Computed values

Ca3Sn2 (P43212); r2SCAN; effective mass of electrons in the (001) plane: 0.47 m0; electron effective mass along c: 0.61 m0
TlCuPdCl6 (#5); r²SCAN+rVV10; me* (10° from [101]): 1.1 m0; electron effective mass along the b axis: 4.2 m0; me* (12° from [10−1]): 7.3 m0
Sr2(CN2)BrCl (#8); r2SCAN; electron effective mass along the b axis: 0.39 m0; me* (2° from [101]): 0.47 m0; me* (18° from [10−1]): 0.60 m0
C6H9FO4 (#19); r²SCAN+rVV10; electron effective mass along c: 8.2 m0; electron effective mass along [100]: 9.9 m0; electron effective mass along the b axis: 21 m0
Fe7Sb10O18Br8 (#2); r²SCAN+U+rVV10; effective electron mass along a direction 6° from [010]: 0.72 m0; effective electron mass at 20° to the a direction: 3.7 m0; electron effective mass in a direction tilted 2 degrees from the perpendicular to the ab plane: 40 m0
MnAsO4 (P21/c); r²SCAN+U; electron m* at 19° relative to the c axis: 0.71 m0; electron effective mass along the b axis: 1.0 m0; effective electron mass at 19° to the a* axis: 7.8 m0
K5Mo4O14F (#15); r2SCAN; electron effective mass in a direction tilted 2 degrees from the perpendicular to the ab plane: 9.1 m0; electron effective mass along the b axis: 12 m0; effective electron mass at 2° to the a direction: 18 m0
CaTeF6 (#12); r2SCAN; electron effective mass along the b axis: 1.4 m0; electron m* at 3° relative to the c axis: 1.6 m0; effective electron mass at 3° to the a* axis: 1.8 m0
C11H13ON4Cl (#1); r²SCAN+rVV10; me* (16° from [110]): 2.1 m0; effective electron mass at 22° to the a direction: 3.1 m0
KTl2MnBr6 (#2); r²SCAN+U+rVV10; effective electron mass at 3° to the a direction: 0.97 m0; me* (6° from [111]): 3.0 m0; me* (8° from [01−1]): 14 m0
Rb4HgBi2 (#166); r²SCAN+rVV10; effective mass of electrons in the (001) plane: 0.26 m0; electron effective mass along c: 0.20 m0
Ba6N3I2Cl (P-3m1); r²SCAN+rVV10; effective mass of electrons in the (001) plane: 0.54 m0; electron effective mass along c: 1.2 m0
Mg4Te3Se (P-4m2); r²SCAN+rVV10; effective mass of electrons in the (001) plane: 0.26 m0; electron effective mass along c: 0.26 m0
Rb3Ce2YS6 (#12); r²SCAN+rVV10; electron effective mass in a direction tilted 3 degrees from the perpendicular to the ab plane: 0.98 m0; effective electron mass at 3° to the a direction: 1.2 m0; electron effective mass along the b axis: 1.2 m0
BiFeO3 (R-3); r²SCAN+U; effective mass of electrons in the (001) plane: 3.8 m0; electron effective mass along c: 4.9 m0
HfP2O6Cl2 (#164); r²SCAN+rVV10; effective mass of electrons in the (001) plane: 0.77 m0
CdHfGeO5 (C2/c); r2SCAN; electron effective mass along the b axis: 0.34 m0; effective electron mass at 9° to the a* axis: 0.37 m0; electron m* at 9° relative to the c axis: 0.47 m0
Zr2Pt2GaBi (#122); r2SCAN; effective mass of electrons in the (001) plane: 0.83 m0; electron effective mass along c: 1.2 m0
CsRb5H6 (#12); r²SCAN+rVV10; electron effective mass in a direction tilted 10 degrees from the perpendicular to the ab plane: 0.45 m0; effective electron mass at 10° to the a direction: 0.52 m0; electron effective mass along the b axis: 0.56 m0
CsPO2F2 (cesium difluorophosphate) (#62); r2SCAN; electron effective mass along [100]: 0.50 m0; electron effective mass along c: 0.53 m0; electron effective mass along the b axis: 0.56 m0
Pb2AcUS6 (#146); r²SCAN+rVV10; effective mass of electrons in the (001) plane: 15 m0; electron effective mass along c: 16 m0
TlYCl4 (C2/c); r²SCAN+rVV10; electron effective mass in a direction tilted 3 degrees from the perpendicular to the ab plane: 0.94 m0; electron effective mass along the b axis: 1.6 m0; effective electron mass at 3° to the a direction: 2.7 m0
Ca2CoTeO6 (#14); r²SCAN+U; electron effective mass along the b axis: 0.49 m0; electron m* at 16° relative to the c axis: 0.58 m0; effective electron mass at 16° to the a* axis: 0.59 m0
PtO2 (R-3m); r²SCAN+rVV10; effective mass of electrons in the (001) plane: 0.89 m0; electron effective mass along c: 1.2 m0
Ag2UW2O10 (#62); r2SCAN; electron effective mass along the b axis: 5.2 m0; electron effective mass along [100]: 37 m0
Ca2ScOsO6 (P21/c); r2SCAN; electron effective mass along the b axis: 0.56 m0; electron effective mass along [100]: 0.81 m0
Bi2SeSI2 (#6); r²SCAN+rVV10; electron effective mass along the b axis: 0.20 m0; electron m* at 10° relative to the c axis: 0.25 m0; effective electron mass at 10° to the a* axis: 1.3 m0
LaHBr2 (#194); r²SCAN+rVV10; effective mass of electrons in the (001) plane: 3.1 m0; electron effective mass along c: 17 m0
Li2WBr6 (#148); r²SCAN+U+rVV10; effective mass of electrons in the (001) plane: 1.9 m0; electron effective mass along c: 1.6 m0
CsRbSiTeSeS (#12); r²SCAN+rVV10; me* (11° from [101]): 0.87 m0; electron effective mass along the b axis: 1.1 m0; me* (11° from [10−1]): 2.2 m0
Bi6SnTe10 (#166); r²SCAN+rVV10; effective mass of electrons in the (001) plane: 0.17 m0; electron effective mass along c: 3.0 m0
Ca2SnO4 (calcium orthostannate) (#138); r2SCAN; effective mass of electrons in the (001) plane: 0.39 m0; electron effective mass along c: 0.56 m0